Computed values

GGA-PBE run on WIr3O8 [Cmmm, orthorhombic], N substituting for O (NO) (site 1 of 3), 1 in 16 finished: lattice constant a = 6.480 Å, lattice constant b = 6.569 Å, lattice constant c = 6.312 Å, mean distance from the doped site to its 3 nearest neighbours = 1.929 Å, change in volume per atom = -0.016 %
non-SCC DFTB+LJ (tight binding) run on boron nitride [P-6m2, hexagonal], two-dimensional crystal, 1 layer (remark: doubtful: it includes the strain energy of another functional's geometry) finished: cleavage energy = 0.54 J/m2
DFT-LDA run on Sr6MgCdIr2O12 [R32, rhombohedral] finished: magnetic moment = 0.08 μB/atom
PBE0@PBE run on Ge2Si5 [C2/m], neutral Ge-on-Si antisite (site 2 of 5), 42-atom cell finished: calculated widest gap near the Fermi level = 1.720 eV, calculated gap between filled and empty levels = 1.720 eV